BrO3Rb [R3m], (11-20) slab, 9.2 Å thick layer | PBEsol | calculated E_gap: 4.17 eV
SnSi3 [R-3m], neutral Si vacancy (next to 1 Si and 3 Sn), 32-atom cell, Si-rich | LAK (remark: doubtful: it includes the strain energy of another functional's geometry) | E_form: 1.51 eV
ZnCd3Se4 (zinc cadmium selenide) [P-43m] | PET-OMAD-S (machine-learned potential) | cell volume per atom: 26.6 A^3/atom
Al5As4P [R3m], (11-20) slab, 8.0 Å thick layer | HSEsol | CBM depth below vacuum: 4.10 eV
IScSe2Sn [I-4m2], Al-on-Sn substitution (AlSn), 1 of 5 replaced | HSE06 | calculated maximum gap around the Fermi energy: 0.815 eV | calculated occupied-unoccupied gap: 0.042 eV | total magnetic moment per cell: 1 Bohr magnetons | maximum site-projected spin moment: 0.108 Bohr magnetons
MgLa2TiO6 (magnesium lanthanum titanium oxide) [R-3], (11-20) slab, 8.4 Å thick layer | PBEsol | calculated Eg (direct): 3.270 eV
intermetallic TiNbCo4 [F-43m], neutral vacancy on the Co sublattice (VCo), supercell size: 24 atoms | PBEsol | average displacement of first-nearest-neighbor atoms away from the defect site: -0.054 Å | largest displacement of a host atom: 0.104 Å
SrCaN [P2/m], (110) surface, 6.3 Å film | r2SCAN | density of states within about 0.2 eV of the Fermi energy: 0.373 states/eV per atom